First-principles data

HgZn4S2Te3 in R3m, -1% biaxial strain in the (0001) plane / GGA-PBEsol / elastic strain energy 1.701 meV atom⁻¹ / average in-plane stress (tensile positive) -0.992 GPa
α-Sr2VO4 in I4/mmm, +1.5% biaxial strain in the (001) plane, other dimensions held / CHGNet 0.3.0 (machine-learned potential) / elastic strain energy 3.409 meV atom⁻¹ / average in-plane stress (tensile positive) 2.172 GPa
Pd5PtSn8 in P2/m, +3.6% shear strain between [001] and [010] / SevenNet-l3i5 (machine-learned potential) / elastic strain energy 1.793 meV atom⁻¹ / shear stress 0.734 GPa
3C-silicon carbide, -1% biaxial strain in the (111) plane / PET-OMAD-S (machine-learned potential) / elastic strain energy 3.672 meV atom⁻¹ / average in-plane stress (tensile positive) -5.801 GPa
RhPt8 in I4/mmm, +0.75% uniaxial strain along [001] / GFN1-xTB (tight binding) / elastic strain energy 0.084 meV atom⁻¹ / uniaxial stress (+ tensile, − compressive) 0.260 GPa
ScTiPd6 in P4/mmm, +2% biaxial strain in the (001) plane / PET-OMat-S (machine-learned potential) / elastic strain energy 7.082 meV atom⁻¹ / average in-plane stress (tensile positive) 3.451 GPa
CsInMo2O8 in P-3m1, -1.2% uniaxial strain along [11-20] / GGA-PBEsol / elastic strain energy 0.584 meV atom⁻¹ / uniaxial stress (+ tensile, − compressive) -0.665 GPa
CaAs in P-62m, +0.5% uniaxial strain along [0001] / MACE-MPA-0 (machine-learned potential) / elastic strain energy 0.193 meV atom⁻¹ / uniaxial stress (+ tensile, − compressive) 0.462 GPa